The (11-1) surface of Ba<sub>2</sub>Sr<sub>2</sub>AsPH<sub>2</sub> in P2<sub>1</sub>, no. 4 was studied in r2SCAN+rVV10, where its surface energy σ equals 0.65 J m⁻². Within r2SCAN meta-GGA, the (110) surface of NiGe<sub>4</sub>As<sub>2</sub> in Pnma, no. 62 (no spin) is found to have a surface energy σ of 0.56 J m⁻². The (10-10) surface of ScInGa<sub>2</sub>S<sub>6</sub> in P3<sub>1</sub>, no. 144 was studied in r2SCAN meta-GGA, where its surface energy σ equals 0.50 J m⁻². Within DFT (PBEsol), the (331) surface of Mg<sub>2</sub>RhAg in Fm-3m, no. 225 is found to have a surface energy σ of 1.32 J m⁻². Within r2SCAN+rVV10, the (120) surface of Ag2CuAsSe2S2 in Pmn21 is found to have a surface energy σ of 0.33 J m⁻². The (0001) surface of WSe<sub>2</sub> (tungsten(IV) selenide) in P6<sub>3</sub>mc, no. 186 was studied in r2SCAN+rVV10, where its surface energy σ equals 0.19 J m⁻². Within r2SCAN meta-GGA, the (130) surface of V<sub>2</sub>MnFe<sub>6</sub>Al<sub>3</sub> in Immm, no. 71 (remark: may be polar) is found to have a surface energy σ of 2.49 J m⁻². The (20-23) surface of Ti4SiN3 in P63/mmc was studied in r2SCAN meta-GGA, where its surface energy σ equals 2.02 J m⁻². Within r2SCAN+rVV10, the (010) surface of LiGe<sub>2</sub>Br<sub>5</sub> in Imm2, no. 44 is found to have a surface energy σ of 0.12 J m⁻². The (10-11) surface of RbPbNb3WO12 in R3m (another cut) was studied in r2SCAN meta-GGA, where its surface energy σ equals 0.89 J m⁻². The (110) surface of FeAlGe in I4mm was studied in r2SCAN meta-GGA, where its surface energy σ equals 0.96 J m⁻². The (101) surface of NdCrB<sub>4</sub> in Pbam, no. 55 was studied in r2SCAN meta-GGA, where its surface energy σ equals 2.53 J m⁻². Within r2SCAN meta-GGA, the (40-1) surface of NdCrOS<sub>2</sub> in C2/m, no. 12 (remark: perhaps lowered by a distortion) is found to have a surface energy σ of 1.62 J m⁻². The (11-20) surface of Bi<sub>3</sub>V<sub>3</sub>O<sub>11</sub> in R-3, no. 148 was studied in r2SCAN meta-GGA, where its surface energy σ equals 0.62 J m⁻². The (110) surface of Sr<sub>3</sub>Ag<sub>8</sub>TiNb<sub>3</sub>O<sub>13</sub> in P-1, no. 2 was studied in r2SCAN+rVV10, where its surface energy σ equals 1.24 J m⁻². The (110) surface of Y<sub>2</sub>Pd<sub>2</sub>O<sub>7</sub> in Fd-3m, no. 227 was studied in r2SCAN meta-GGA, where its surface energy σ equals 2.30 J m⁻². Within r2SCAN+rVV10, the (210) surface of cubic BAs in F-43m (remark: may be polar) is found to have a surface energy σ of 2.05 J m⁻². The (31-2) surface of Ca<sub>3</sub>Y<sub>2</sub>C<sub>10</sub> in C2/m, no. 12 was studied in r2SCAN meta-GGA, where its surface energy σ equals 0.59 J m⁻². The (0001) surface of NaTaTe2 in P63/mmc was studied in r2SCAN meta-GGA, where its surface energy σ equals 0.52 J m⁻². The (001) surface of K2ZnV2O7 in P42/mnm was studied in r2SCAN+rVV10 (remark: may be polar), where its surface energy σ equals 1.39 J m⁻². Within r2SCAN meta-GGA, the (211) surface of ZnB4Se3 in P-43m (remark: may be polar) is found to have a surface energy σ of 0.14 J m⁻². The (11-26) surface of Ag<sub>2</sub>PdO<sub>3</sub> in R3c, no. 161 was studied in r2SCAN meta-GGA (remark: perhaps lowered by a distortion), where its surface energy σ equals 0.76 J m⁻². The (112) surface of Ca<sub>2</sub>ReC<sub>2</sub> in Pnma, no. 62 was studied in r2SCAN meta-GGA, where its surface energy σ equals 1.28 J m⁻². The (1-11) surface of SiPO<sub>3</sub>N in P1, no. 1 was studied in r2SCAN meta-GGA, where its surface energy σ equals 1.56 J m⁻².